| Compound | Space group | Case | Method | Remark | Result |
|---|---|---|---|---|---|
| calcium palladium gallium silicide (Ca2Pd4Ga3Si) | P-4m2 | Pt substitutional on Pd (site 1 of 3), 12.5% Pt-doped | PBEsol | - | mean density of states in a window of roughly ±0.4 eV centred on E_F 0.476 states/eV per atom |
| Ru4Ir | R-3m | (10-11) surface, 6.9 Å film | r2SCAN | - | mean density of states in a window of roughly ±0.2 eV centred on E_F 1.271 states/eV per atom |
| calcium magnesium sulfide (CaMg2S3) | P-3m1 | (10-10) surface, 9.8 Å slab | HSE06 | - | E_vac − E_CBM 3.20 eV |
| ordered RbSbS0.5Se1.5 | P1 | I substitutional on Se (site 1 of 3), 1 in every 12 substituted | PBEsol | - | cell spin magnetic moment 1 μ_B; max. atomic spin moment m_s 0.258 μ_B |
| Ti5Nb2 intermetallic | C2/c | (001) surface, 8.0 Å slab | HSE06 | - | mean density of states in a window of roughly ±0.2 eV centred on E_F 0.848 states/eV per atom |
| 1T-NbS2 | P-3m1 | Pt substituting for Nb, 1 in 9 | HSE06+D3(BJ) | - | substitution energy E_sub 2.85 eV |
| Ta2Pd3 intermetallic | I4/mmm | (110) surface, 7.9 Å slab | HSEsol | - | electron work function 4.35 eV |
| lanthanum rhodium aluminum germanide (La3RhAl3Ge2) | P31m | - | HSE06 | - | mean density of states in a window of roughly ±0.4 eV centred on E_F 0.281 states/eV per atom |
| CaPdIn5 intermetallic | P4/mmm | neutral Ca vacancy, cell size N_atoms = 28 | r2SCAN+SOC | doubtful | mean density of states in a window of roughly ±0.4 eV centred on E_F 0.348 states/eV per atom |
| ordered In0.75Ga0.25P0.5As0.5 | P-4m2 | - | r2SCAN | - | a-axis lattice constant 4.161 Å; unit-cell edge length c 23.67 Å |
| In4GaAl3P8 | Pm | Ge substituting for Al (site 3 of 3), 1 in 6 | r2SCAN | - | a-axis lattice constant 6.986 Å; unit-cell parameter b 4.040 Å; unit-cell edge length c 13.32 Å; average bond length at the dopant site (4 nearest neighbors) 2.466 Å; atomic volume change ΔΩ/Ω_0 0.423 % |
| NbAu2 | P6/mmm | Cd substituting for Nb, 1 in 9 | r2SCAN+SOC | doubtful | substitution energy E_sub 0.97 eV |